Relaxed structures from a DFT study of Al(CH3)ClI adsorbed on Al-terminated D023-ZrAl3(110)

They can include metastable forms and reference structures, such as a clean host or a free molecule. Learned potentials proposed many of the starting structures, and made any amorphous part.

A slab (Al67CClH3IZr18), relaxed in rev-vdW-DF2 with the first 48 atoms held:
91
Lattice="12.1265 0 0 -0.2084 12.1247 0 0 0 25" pbc="T T F"
Al 6.063 0 6
Al 0.993 1.01 6
Al 8.05 2.021 6
Al 2.979 3.031 6
Al 10.036 4.042 6
Al 4.966 5.052 6
Al -0.104 6.062 6
Al 6.952 7.073 6
Al 1.882 8.083 6
Al 8.938 9.094 6
Al 3.869 10.104 6
Al 10.925 11.114 6
Al 3.529 0.505 7.417
Zr 10.662 1.439 7.417
Zr 5.437 2.602 7.417
Al 0.444 3.537 7.417
Al 7.502 4.546 7.417
Zr 2.508 5.481 7.417
Zr 9.41 6.644 7.417
Al 4.416 7.579 7.417
Al 11.474 8.588 7.417
Zr 6.481 9.523 7.417
Zr 1.256 10.685 7.417
Al 8.389 11.62 7.417
Al 6.063 0 8.834
Al 0.993 1.01 8.834
Al 8.05 2.021 8.834
Al 2.979 3.031 8.834
Al 10.036 4.042 8.834
Al 4.966 5.052 8.834
Al -0.104 6.062 8.834
Al 6.952 7.073 8.834
Al 1.882 8.083 8.834
Al 8.938 9.094 8.834
Al 3.869 10.104 8.834
Al 10.925 11.114 8.834
Zr 3.451 0.581 10.25
Al 10.584 1.516 10.25
Al 5.515 2.525 10.25
Zr 0.522 3.46 10.25
Zr 7.423 4.623 10.25
Al 2.43 5.558 10.25
Al 9.488 6.567 10.25
Zr 4.495 7.502 10.25
Zr 11.396 8.665 10.25
Al 6.403 9.599 10.25
Al 1.334 10.608 10.25
Zr 8.467 11.543 10.25
Al 6.065 0.001 11.587
Al 8.05 2.018 11.582
Al 10.043 4.042 11.572
Al -0.102 6.072 11.613
Al 1.878 8.079 11.579
Al 3.87 10.104 11.587
Al 1 1.022 11.696
Al 2.962 3.022 11.708
Al 4.977 5.066 11.717
Al 6.944 7.061 11.715
Al 8.956 9.104 11.721
Al 10.911 11.099 11.727
Zr 10.647 1.442 13.044
Zr 9.421 6.624 13.046
Zr 5.442 2.603 13.053
Zr 2.494 5.517 13.073
Zr 6.478 9.538 13.052
Zr 1.269 10.682 13.05
Al 0.503 3.472 13.33
Al 3.436 0.597 13.363
Al 7.467 4.59 13.357
Al 4.512 7.526 13.366
Al 11.438 8.607 13.416
Al 8.45 11.555 13.418
Al 6.052 0.01 14.244
Al 8.043 2.011 14.232
Al 10.008 4.02 14.219
Al 1.917 8.15 14.21
Al 3.882 10.131 14.244
Al 11.949 6.016 14.371
Al 5.054 5.043 14.525
Al 6.963 7.055 14.53
Al 8.963 9.089 14.538
Al 10.907 11.084 14.547
Al 0.922 0.958 14.574
Al 3.073 3.128 14.597
Al 2.425 5.863 15.852
Cl 0.205 5.818 16.701
I 2.004 2.066 16.901
H 4.429 6.642 17.314
C 3.412 6.267 17.51
H 3.502 5.363 18.134
H 2.872 7.025 18.099

A slab (Al67CClH3IZr18), relaxed in rev-vdW-DF2 with the first 48 atoms held:
91
Lattice="12.1265 0 0 -0.2084 12.1247 0 0 0 25" pbc="T T F"
Al 6.063 0 6
Al 0.993 1.01 6
Al 8.05 2.021 6
Al 2.979 3.031 6
Al 10.036 4.042 6
Al 4.966 5.052 6
Al -0.104 6.062 6
Al 6.952 7.073 6
Al 1.882 8.083 6
Al 8.938 9.094 6
Al 3.869 10.104 6
Al 10.925 11.114 6
Al 3.529 0.505 7.417
Zr 10.662 1.439 7.417
Zr 5.437 2.602 7.417
Al 0.444 3.537 7.417
Al 7.502 4.546 7.417
Zr 2.508 5.481 7.417
Zr 9.41 6.644 7.417
Al 4.416 7.579 7.417
Al 11.474 8.588 7.417
Zr 6.481 9.523 7.417
Zr 1.256 10.685 7.417
Al 8.389 11.62 7.417
Al 6.063 0 8.834
Al 0.993 1.01 8.834
Al 8.05 2.021 8.834
Al 2.979 3.031 8.834
Al 10.036 4.042 8.834
Al 4.966 5.052 8.834
Al -0.104 6.062 8.834
Al 6.952 7.073 8.834
Al 1.882 8.083 8.834
Al 8.938 9.094 8.834
Al 3.869 10.104 8.834
Al 10.925 11.114 8.834
Zr 3.451 0.581 10.25
Al 10.584 1.516 10.25
Al 5.515 2.525 10.25
Zr 0.522 3.46 10.25
Zr 7.423 4.623 10.25
Al 2.43 5.558 10.25
Al 9.488 6.567 10.25
Zr 4.495 7.502 10.25
Zr 11.396 8.665 10.25
Al 6.403 9.599 10.25
Al 1.334 10.608 10.25
Zr 8.467 11.543 10.25
Al 6.067 0.003 11.583
Al 8.05 2.018 11.586
Al 10.044 4.038 11.586
Al -0.102 6.069 11.566
Al 1.876 8.078 11.614
Al 3.867 10.103 11.567
Al 1.004 1.018 11.712
Al 2.968 3.023 11.705
Al 4.973 5.071 11.716
Al 6.951 7.074 11.692
Al 8.959 9.112 11.722
Al 10.913 11.096 11.721
Zr 10.647 1.437 13.045
Zr 9.424 6.63 13.048
Zr 6.477 9.541 13.04
Zr 1.272 10.674 13.036
Zr 5.436 2.604 13.051
Zr 2.486 5.484 13.095
Al 3.477 0.548 13.379
Al 0.496 3.448 13.37
Al 4.477 7.515 13.396
Al 11.447 8.625 13.411
Al 8.459 11.554 13.423
Al 7.417 4.626 13.451
Al 6.069 0.014 14.235
Al 8.042 2.023 14.24
Al 10.022 4.026 14.237
Al 11.991 6.024 14.204
Al 3.881 10.123 14.209
Al 1.903 8.116 14.373
Al 1.003 1 14.519
Al 2.986 2.975 14.484
Al 6.969 7.11 14.477
Al 8.964 9.104 14.542
Al 10.932 11.084 14.541
Al 4.953 5.017 14.646
Al 2.381 5.517 16.014
Cl 4.639 5.34 16.928
I 1.952 8.079 17.11
H 1.529 3.41 17.275
H 0.291 4.686 17.296
C 1.374 4.497 17.377
H 1.697 4.795 18.386

A slab (Al67CClH3IZr18), relaxed in rev-vdW-DF2 with the first 48 atoms held:
91
Lattice="12.1265 0 0 -0.2084 12.1247 0 0 0 25" pbc="T T F"
Al 6.063 0 6
Al 0.993 1.01 6
Al 8.05 2.021 6
Al 2.979 3.031 6
Al 10.036 4.042 6
Al 4.966 5.052 6
Al -0.104 6.062 6
Al 6.952 7.073 6
Al 1.882 8.083 6
Al 8.938 9.094 6
Al 3.869 10.104 6
Al 10.925 11.114 6
Al 3.529 0.505 7.417
Zr 10.662 1.439 7.417
Zr 5.437 2.602 7.417
Al 0.444 3.537 7.417
Al 7.502 4.546 7.417
Zr 2.508 5.481 7.417
Zr 9.41 6.644 7.417
Al 4.416 7.579 7.417
Al 11.474 8.588 7.417
Zr 6.481 9.523 7.417
Zr 1.256 10.685 7.417
Al 8.389 11.62 7.417
Al 6.063 0 8.834
Al 0.993 1.01 8.834
Al 8.05 2.021 8.834
Al 2.979 3.031 8.834
Al 10.036 4.042 8.834
Al 4.966 5.052 8.834
Al -0.104 6.062 8.834
Al 6.952 7.073 8.834
Al 1.882 8.083 8.834
Al 8.938 9.094 8.834
Al 3.869 10.104 8.834
Al 10.925 11.114 8.834
Zr 3.451 0.581 10.25
Al 10.584 1.516 10.25
Al 5.515 2.525 10.25
Zr 0.522 3.46 10.25
Zr 7.423 4.623 10.25
Al 2.43 5.558 10.25
Al 9.488 6.567 10.25
Zr 4.495 7.502 10.25
Zr 11.396 8.665 10.25
Al 6.403 9.599 10.25
Al 1.334 10.608 10.25
Zr 8.467 11.543 10.25
Al 6.067 0.002 11.584
Al 8.047 2.019 11.585
Al 10.044 4.041 11.573
Al -0.101 6.064 11.618
Al 1.88 8.083 11.553
Al 3.868 10.106 11.573
Al 1.005 1.026 11.718
Al 2.962 3.025 11.707
Al 4.979 5.068 11.707
Al 6.955 7.068 11.707
Al 8.961 9.105 11.727
Al 10.909 11.098 11.724
Zr 10.645 1.44 13.043
Zr 6.481 9.54 13.046
Zr 1.265 10.682 13.045
Zr 5.421 2.611 13.05
Zr 2.514 5.506 13.072
Zr 9.431 6.622 13.06
Al 0.483 3.492 13.349
Al 3.459 0.572 13.408
Al 7.419 4.62 13.437
Al 4.516 7.515 13.4
Al 8.453 11.555 13.423
Al 11.433 8.613 13.458
Al 6.062 0.02 14.236
Al 8.033 2.019 14.238
Al 10.004 4.016 14.216
Al 1.92 8.146 14.19
Al 3.881 10.132 14.211
Al 12.011 5.996 14.393
Al 0.989 1.035 14.534
Al 2.961 3.024 14.521
Al 6.976 7.091 14.515
Al 8.96 9.098 14.549
Al 10.919 11.1 14.544
Al 4.96 4.999 14.655
Al 2.503 6.056 15.916
Cl 0.359 5.508 16.72
H 1.907 8.567 16.765
C 2.655 7.775 16.948
H 3.658 8.224 16.875
I 4.49 4.759 17.417
H 2.497 7.457 17.994

A slab (Al67CClH3IZr18), relaxed in rev-vdW-DF2 with the first 48 atoms held:
91
Lattice="12.1265 0 0 -0.2084 12.1247 0 0 0 25" pbc="T T F"
Al 6.063 0 6
Al 0.993 1.01 6
Al 8.05 2.021 6
Al 2.979 3.031 6
Al 10.036 4.042 6
Al 4.966 5.052 6
Al -0.104 6.062 6
Al 6.952 7.073 6
Al 1.882 8.083 6
Al 8.938 9.094 6
Al 3.869 10.104 6
Al 10.925 11.114 6
Al 3.529 0.505 7.417
Zr 10.662 1.439 7.417
Zr 5.437 2.602 7.417
Al 0.444 3.537 7.417
Al 7.502 4.546 7.417
Zr 2.508 5.481 7.417
Zr 9.41 6.644 7.417
Al 4.416 7.579 7.417
Al 11.474 8.588 7.417
Zr 6.481 9.523 7.417
Zr 1.256 10.685 7.417
Al 8.389 11.62 7.417
Al 6.063 0 8.834
Al 0.993 1.01 8.834
Al 8.05 2.021 8.834
Al 2.979 3.031 8.834
Al 10.036 4.042 8.834
Al 4.966 5.052 8.834
Al -0.104 6.062 8.834
Al 6.952 7.073 8.834
Al 1.882 8.083 8.834
Al 8.938 9.094 8.834
Al 3.869 10.104 8.834
Al 10.925 11.114 8.834
Zr 3.451 0.581 10.25
Al 10.584 1.516 10.25
Al 5.515 2.525 10.25
Zr 0.522 3.46 10.25
Zr 7.423 4.623 10.25
Al 2.43 5.558 10.25
Al 9.488 6.567 10.25
Zr 4.495 7.502 10.25
Zr 11.396 8.665 10.25
Al 6.403 9.599 10.25
Al 1.334 10.608 10.25
Zr 8.467 11.543 10.25
Al 8.052 2.011 11.57
Al 10.038 4.044 11.586
Al 12.02 6.059 11.584
Al 1.88 8.085 11.572
Al 3.87 10.104 11.558
Al 5.854 12.121 11.612
Al 1.009 1.026 11.723
Al 2.967 3.009 11.725
Al 4.969 5.048 11.703
Al 6.937 7.06 11.709
Al 8.944 9.11 11.709
Al 10.909 11.102 11.718
Zr 10.661 1.456 13.041
Zr 2.49 5.483 13.043
Zr 1.26 10.678 13.046
Zr 5.458 2.58 13.054
Zr 9.402 6.657 13.056
Zr 6.454 9.517 13.076
Al 8.434 11.58 13.346
Al 0.51 3.474 13.421
Al 7.422 4.627 13.447
Al 4.487 7.48 13.395
Al 11.409 8.656 13.405
Al 3.497 0.551 13.456
Al 8.074 2.046 14.214
Al 10.038 4.055 14.238
Al 12.004 6.063 14.236
Al 1.857 8.072 14.209
Al 3.808 10.073 14.197
Al 6.121 0.008 14.38
Al 1.006 1.018 14.544
Al 2.974 3.012 14.548
Al 4.942 5.021 14.503
Al 8.952 9.12 14.509
Al 10.898 11.119 14.533
Al 7.014 7.077 14.656
Al 5.884 9.408 15.928
H 3.655 8.314 16.797
H 3.416 10.087 16.852
Cl 6.885 7.513 16.995
C 4.161 9.28 16.957
I 6.668 11.758 17.119
H 4.497 9.315 18.009

A slab (Al67CClH3IZr18), relaxed in rev-vdW-DF2 with the first 48 atoms held:
91
Lattice="12.1265 0 0 -0.2084 12.1247 0 0 0 25" pbc="T T F"
Al 6.063 0 6
Al 0.993 1.01 6
Al 8.05 2.021 6
Al 2.979 3.031 6
Al 10.036 4.042 6
Al 4.966 5.052 6
Al -0.104 6.062 6
Al 6.952 7.073 6
Al 1.882 8.083 6
Al 8.938 9.094 6
Al 3.869 10.104 6
Al 10.925 11.114 6
Al 3.529 0.505 7.417
Zr 10.662 1.439 7.417
Zr 5.437 2.602 7.417
Al 0.444 3.537 7.417
Al 7.502 4.546 7.417
Zr 2.508 5.481 7.417
Zr 9.41 6.644 7.417
Al 4.416 7.579 7.417
Al 11.474 8.588 7.417
Zr 6.481 9.523 7.417
Zr 1.256 10.685 7.417
Al 8.389 11.62 7.417
Al 6.063 0 8.834
Al 0.993 1.01 8.834
Al 8.05 2.021 8.834
Al 2.979 3.031 8.834
Al 10.036 4.042 8.834
Al 4.966 5.052 8.834
Al -0.104 6.062 8.834
Al 6.952 7.073 8.834
Al 1.882 8.083 8.834
Al 8.938 9.094 8.834
Al 3.869 10.104 8.834
Al 10.925 11.114 8.834
Zr 3.451 0.581 10.25
Al 10.584 1.516 10.25
Al 5.515 2.525 10.25
Zr 0.522 3.46 10.25
Zr 7.423 4.623 10.25
Al 2.43 5.558 10.25
Al 9.488 6.567 10.25
Zr 4.495 7.502 10.25
Zr 11.396 8.665 10.25
Al 6.403 9.599 10.25
Al 1.334 10.608 10.25
Zr 8.467 11.543 10.25
Al 6.064 0.002 11.611
Al 8.048 2.023 11.598
Al 10.03 4.043 11.562
Al -0.104 6.066 11.585
Al 1.879 8.081 11.583
Al 3.868 10.107 11.565
Al 1.005 1.024 11.717
Al 2.975 3.013 11.713
Al 4.983 5.058 11.716
Al 6.939 7.059 11.717
Al 8.948 9.111 11.72
Al 10.908 11.104 11.72
Zr 10.658 1.457 13.037
Zr 9.421 6.646 13.043
Zr 6.463 9.524 13.045
Zr 1.256 10.672 13.045
Zr 5.46 2.582 13.091
Zr 2.515 5.472 13.056
Al 7.472 4.597 13.347
Al 3.482 0.534 13.37
Al 0.506 3.473 13.404
Al 4.482 7.509 13.396
Al 11.4 8.662 13.435
Al 8.407 11.601 13.434
Al 10.064 4.066 14.214
Al -0.097 6.072 14.237
Al 1.873 8.071 14.236
Al 3.848 10.056 14.204
Al 8.089 2.065 14.342
Al 5.812 12.063 14.369
Al 1.003 1.012 14.537
Al 2.963 3.029 14.524
Al 4.973 5.07 14.529
Al 6.949 7.054 14.541
Al 8.927 9.12 14.541
Al 10.898 11.128 14.539
Al 5.599 2.417 16.024
Cl 5.657 0.119 16.683
I 8.238 2.72 17.038
H 3.546 2.981 17.525
C 4.631 3.179 17.576
H 4.762 4.271 17.652
H 5.011 2.727 18.506
